With r2SCAN meta-GGA, we obtain for V2InC (P63/mmc) a net magnetization of 0.00 μB per atom.
Calculations on La2MnPdO6 (P21/c) with r²SCAN+U yield a net magnetization of 0.50 μB per atom.
Calculations on Na2CuN (Pbcm) with HSE06 hybrid DFT yield a net magnetization of 0.00 μB per atom.
With r2SCAN meta-GGA, we obtain for NpNi2Ge2 (I4/mmm) a net magnetization of 0.00 μB per atom.
With r²SCAN+rVV10, we obtain for Li5In2Al3S10 (C222) a net magnetization of 0.00 μB per atom.
With r2SCAN meta-GGA, we obtain for AcMn2As2 (I4/mmm) a net magnetization of 0.00 μB per atom.
Calculations on HgTlSi5As3 (R3m) with r²SCAN+rVV10 yield a net magnetization of 0.00 μB per atom.
Calculations on CoV2O5F2 (Pnc2) with r²SCAN+U yield a net magnetization of 0.00 μB per atom.
Calculations on GdB2 (Fd-3m) with r2SCAN meta-GGA yield a net magnetization of 2.38 μB per atom.
With r2SCAN meta-GGA, we obtain for SrGaGe (P63mc) a net magnetization of 0.00 μB per atom.
With r²SCAN+rVV10, we obtain for BiNi3O6 (C2/m) a net magnetization of 0.30 μB per atom.
With r²SCAN+rVV10, we obtain for LiInP2Se6 (P-31c) a net magnetization of 0.00 μB per atom.